DFT results

CoGe2Hf2NiSi2 (space group Pm, #6); DFT (PBEsol); density of electronic states g(E) within roughly 0.4 eV on either side of the Fermi level: 0.409 states/eV per atom; mixing energy relative to Hf2CoNiSi4 and Hf2CoNiGe4 in the Pm structure: 12.34 meV per atom
B3P2As (space group P3m1), neutral B vacancy (next to 1 As and 3 P), 24-atom cell, from the pure elements; LAK (remark: doubtful: it includes the strain energy of another functional's geometry); formation energy E_f: 3.95 eV
CuAl2-type FeGe2; DFT (PBEsol); density of electronic states g(E) within roughly 0.2 eV on either side of the Fermi level: 0.494 states/eV per atom; spin polarization near E_F: -25.83 %; maximum local spin moment: 1.181 μ_B; vs measured: ordered moment = 1 μB (for Fe, 4.2 K, approximate)
Al2AsGa4Sb5 (space group P1, #1), neutral Sb vacancy (site 5 of 5), pure-element reservoirs, 36-atom supercell; HSE06 hybrid DFT (remark: doubtful: it includes the strain energy of another functional's geometry); formation energy E_f: 3.40 eV
Cu2S3Si (space group Cmc21, #36); HSE06 hybrid DFT; a-axis length: 11.00 Å; b: 6.418 Å; cell parameter along the c axis: 6.052 Å; mass density: 3.907 g/cm³; average distance from each atom to its closest neighbor: 2.171 Å; average distance d_avg from S to the 4 nearest atoms: 2.266 Å; vs measured: a = 3.684, c = 6.004 Å (high-temperature form, 298 K, on the paper's own axes), density = 3.81 g/cm³ (high-temperature form)
Ca4S3(10-11) surface (space group R-3m, #166), slab thickness = 10.2 Å; HSE06 hybrid DFT (remark: doubtful); work function Φ: 3.78 eV
Ca6Pt5Au (space group Immm), (001) surface, 22.0 Å film; HSE06 hybrid DFT (remark: doubtful: it includes the strain energy of another functional's geometry); surface energy γ: 0.78 J/m^2
La2PtAuZn4 (space group Amm2), Cu substituting for Pt, 1 in 4; HSE06 hybrid DFT; substitution energy: 1.88 eV
TiMnTe8 (space group P422); DFT-LDA; magnetic moment per atom: 0.25 μB/atom
Ru2RhNi2Al5 (space group P4mm); DFT (PBEsol); bulk elastic modulus: 197 GPa
IrLaPtSi2(100) surface (space group P4/nmm, #129), slab thickness = 8.4 Å; HSE06 hybrid DFT; work function Φ: 4.22 eV
inverse perovskite InNTi3, In-site Y, 1-in-8 replacement; DFT-LDA (remark: doubtful: it includes the strain energy of another functional's geometry); substitution energy: 2.10 eV
F3Rh (space group Fd-3m, #227), neutral F vacancy, F-rich environment, 32 atoms per supercell; DFT-LDA (remark: doubtful: it includes the strain energy of another functional's geometry); formation energy E_f: 4.35 eV
BaCd2Rb2S2Se2 (space group Cm, #8); PET-MAD-S 1.6 (machine-learned potential); polycrystalline shear wave velocity: 1.528 km/s; Debye temperature derived from elastic moduli: 158.2 K
AuInLa3Mg2Pt2 (space group Amm2, #38), neutral native La interstitial, pure-element reservoirs, 36-atom supercell; WC (remark: doubtful: it includes the strain energy of another functional's geometry); formation energy E_f: 2.83 eV
Al3RuTi2 (space group P63/mmc, #194); r2SCAN meta-GGA; average volume per atom: 15.4 Å³/atom
Co4Pt5Ni4 (space group I4/m); PET-OMat-S (machine-learned potential); polycrystalline shear modulus in the Voigt-Reuss-Hill approximation: 84.37 GPa; E_Hill: 220.6 GPa; single-crystal elastic constant C11: 272.8 GPa; single-crystal elastic constant C12: 145.5 GPa; single-crystal elastic constant C13: 154.4 GPa; single-crystal elastic constant C33: 260.3 GPa
GeSi4Sn (space group P3m1, #156), neutral Si vacancy (site 7 of 8), 36-atom supercell; DFT (PBEsol); density of electronic states g(E) within roughly 0.4 eV on either side of the Fermi level: 0.168 states/eV per atom
HfIrRhSn (space group I-4m2), Ta substituting for Hf, 1 in 8; r2SCAN+D3(BJ)+SOC; density of electronic states g(E) within roughly 0.4 eV on either side of the Fermi level: 0.473 states/eV per atom
CuAsF5 (space group C2/c); r2SCAN+D4 (remark: not the ground state; doubtful); electron effective mass m*: 2.90 m₀
AgPd14Rh (space group Amm2, #38), neutral Ag on the Pd site (site 3 of 7), 48-atom supercell; r2SCAN meta-GGA (remark: doubtful); density of electronic states g(E) within roughly 0.4 eV on either side of the Fermi level: 1.243 states/eV per atom; spin polarization near E_F: -34.34 %; net spin magnetic moment per cell: 19.39 μ_B; maximum local spin moment: 1.360 μ_B
Ge7Si2Sn3 (space group C2, #5), neutral Ge on the Si site, 36-atom supercell; optB88-vdW; density of electronic states g(E) within roughly 0.4 eV on either side of the Fermi level: 0.070 states/eV per atom
thortveitite-type Sc2Ge2O7 (space group C2/m), Li substituting for Ge, 12.5% Li; optB88-vdW; calculated largest energy gap near the Fermi level: 3.506 eV; calculated HOMO-LUMO gap: 0.368 eV
Ag3KNa2P2 (space group R-3m, #166), neutral native Na interstitial, 32-atom supercell; optB86b-vdW; calculated largest energy gap near the Fermi level: 0.639 eV; calculated HOMO-LUMO gap: 0.000 eV